First-principles data

At the r2SCAN level, Zn2Sn2AsP3 in C2 shows a bulk modulus of 71 GPa.

According to strained cells' levels (r²SCAN, without spin-orbit coupling), potassium tetraselenotungstate (K2WSe4) in Pnma has a holes' deformation potential of 1.0 eV.

At the r2SCAN level, ordered Mg0.75Zn0.25S in Pmn21 shows a formation energy of -1.48 eV per atom.

At the Ziman's formula (on r²SCAN's electron-phonon coupling, with PBEsol's spin-orbit correction) level, CuSbTe in Pmn21 shows a rise of the phonon-limited resistivity with temperature at 300 K in r2SCAN, with any correction for spin-orbit coupling of 0.344 % per K.

At the Meep, on r²SCAN level, MnAl3 in I4/mmm (gap: HSE06, wavelength: 365, period: 100, width: 30, height: 150) shows a wire-grid extinction ratio at 365 nm of 41.4 dB and a wire-grid transmittance at 365 nm of 63 %.

At the r2SCAN level, the (100) surface of MnSc2O4 in Fd-3m shows a surface energy of 1.29 J/m².

According to r²SCAN+rVV10, Tl2HfSeS2 in P21/m has a density of 7.80 g/cm³, an energy above competing phases of -6 meV/atom and a cohesive energy of 4.51 eV/atom.

According to r²SCANh, chalcopyrite cadmium tin diphosphide has a static dielectric constant of 12.5. When CdSnP2 (I-42d) is measured, the static permittivity is 11.8 (chalcopyrite).

According to r2SCAN, Li4Ca2MgGe2N6 in C2/m has a bulk modulus of 103 GPa.

According to AMSET without the carriers' screening of phonons (r²SCAN's bands fitted to HSE06's, with spin-orbit coupling), SnGeO3 in R-3 has a mobility of holes at 900 K by AMSET of 10 cm²/(V s), a peak power factor with holes at 900 K by AMSET of 2.8 μW/(cm K²), a Seebeck coefficient with 10¹⁹ holes per cm³ at 900 K by AMSET of 323 μV/K, a peak figure of merit with holes at 900 K for an assumed lattice of 0.21, a mobility of holes at 900 K by AMSET along the second-best axis of 9 cm²/(V s) and a rate at which polar phonons scatter holes in the pure crystal at 900 K of 329.7 per ps.

According to RPBE against the same mixture relaxed again, La2ZnNiO6 in R-3 (compare: mixture) has an energy in RPBE above the mixture of its competing phases of 6 meV per atom.

At the r2SCAN level, Lu3MgC in Pm-3m shows a formation energy of -0.32 eV per atom.

According to r2SCAN, BaLa2O2 in I4/mmm has a volume of 34.0 Å³ per atom.

At the r2SCAN level, the Hf2(CN2)N2(01-11) surface in P-3m1 shows an ionization potential of 5.74 eV.

According to phonons at Γ and the response to a field (r²SCAN+rVV10), Tl2GeS3 in P-1 (temperature: 600, carriers: holes, doping: 19) has a static permittivity, as AMSET was given it of 20.2 and a polar phonon's effective energy of 17 meV.

At the r2SCAN level, the (111) surface of Heusler Rh2MnSn in Fm-3m shows a work function of 3.96 eV.

According to r2SCAN, CdAlBiTe in Pca21 has a shear modulus of 19 GPa and a Young's modulus of 49 GPa.

At the r2SCAN level, BaAs2O6 in C2/c shows a lattice thermal conductivity in its best direction at 300 K by the Boltzmann equation in r2SCAN of 6.06 W/(m K).

According to AMSET without the carriers' screening of phonons (r²SCAN's bands fitted to HSE06's, with spin-orbit coupling), AgPS in Pnma has a Seebeck coefficient with 10¹⁹ holes per cm³ at 900 K by AMSET of 384 μV/K, a rate at which polar phonons scatter holes in the pure crystal at 900 K of 102.0 per ps and a share of polar phonons in the pure crystal's scattering of holes at 900 K of 88 %.

According to r2SCAN, Sc3S4 in I4/mmm has a net magnetic moment of 0.00 μB per atom.

According to r2SCAN, the Zr4In5(110) surface in I4/mmm has a surface energy of 1.32 J/m².

According to AMSET without the carriers' screening of phonons (r²SCAN's bands fitted to HSE06's, with spin-orbit coupling), orthorhombic magnesium silicon nitride in Pna21 has a mobility of electrons at 600 K by AMSET of 55 cm²/(V s), a peak power factor with electrons at 600 K by AMSET of 2.7 μW/(cm K²), a Seebeck coefficient with 10¹⁹ electrons per cm³ at 600 K by AMSET of -218 μV/K, a peak figure of merit with electrons at 600 K for an assumed lattice of 0.15, a mobility of electrons at 600 K by AMSET along the second-best axis of 54 cm²/(V s) and a rate at which polar phonons scatter electrons in the pure crystal at 600 K of 71.5 per ps.

At the r²SCANh level, brownmillerite Sr2In2O5 shows a static dielectric constant of 12.6.

According to PBEsol, the Bi6IrO12(11-20) surface in R-3 has an ionization potential of 4.30 eV.